Calculated properties

Hf27.6La8.9Al2.3O39.1N22 glass / DFT (r2SCAN) (remark: a learned potential made the glass) / DC dielectric constant 22.686
Al21.1Si11.3La5.3O62.3 glass / r2SCAN+rVV10 (remark: a learned potential made the glass; this method failed its lab check; its conductivities tend to be low) / AF thermal conductivity at 600 K 1.18 W m⁻¹ K⁻¹
Si24.6B16.4O29.5N29.5 glass / r2SCAN+rVV10 (remark: a learned potential made the glass) / compressional wave velocity 7.77 km/s / transverse sound velocity 4.46 km/s
amorphous Ge48Se37Te15 / r2SCAN with HSE06's shift (remark: a learned potential made the glass; this method failed a lab check: Tauc gap, between like materials) / calculated optical gap E_opt from Tauc extrapolation 0.518 eV
Al26.8Y13.2O60 glass / r2SCAN+rVV10 (remark: a learned potential made the glass) / average Born effective charge of Al 2.71 e / average Born effective charge of O -2.02 e / average Born effective charge of Y 3.64 e
amorphous Hf51Ti35Zr14 oxide / r2SCAN+rVV10 (remark: a learned potential made the glass) / dielectric constant (electronic part) 4.82 / relative permittivity εr (static) 27.0
Al28.7Ba14.1O57.2 glass / r2SCAN+rVV10 (remark: a learned potential made the glass) / ρ 3.91 g/cm3
amorphous Ga57Sn43 oxide / r2SCAN+rVV10 (remark: a learned potential made the glass) / ρ 5.899 g/cm3 / Young's modulus 130.150 GPa / mean number of nearest neighbours around a cation 5.196 / average nearest-neighbor bond length 1.982 Å / formation energy -1.879 eV atom⁻¹
Al23.5Mg6.6P5.4Si3.1O61.5 glass / r2SCAN+rVV10 (remark: a learned potential made the glass) / Cahill–Pohl κ_min at 300 K 1.3 W m⁻¹ K⁻¹ / high-temperature limit of the Cahill-Pohl minimum thermal conductivity 1.7 W m⁻¹ K⁻¹ / compressional wave velocity 7.15 km/s / transverse sound velocity 3.98 km/s
amorphous Al58La29Ta13 oxide / r2SCAN with HSE06's shift (remark: a learned potential made the glass) / calculated optical gap E_opt from Tauc extrapolation 5.302 eV / RI at 633 nm 1.874
germanium-antimony-selenium-sulfur glass (30 at.% Ge, 21 at.% Sb, 26 at.% Se and 23 at.% S) / r2SCAN+rVV10 (remark: a learned potential made the glass) / specific heat capacity in the harmonic approximation at 500 K 0.324 J g⁻¹ K⁻¹ / specific heat capacity in the harmonic approximation at 600 K 0.326 J g⁻¹ K⁻¹
Sn15.9Ge9.1W6.2O68.8 glass / r2SCAN+rVV10 (remark: a learned potential made the glass) / ρ 5.78 g/cm3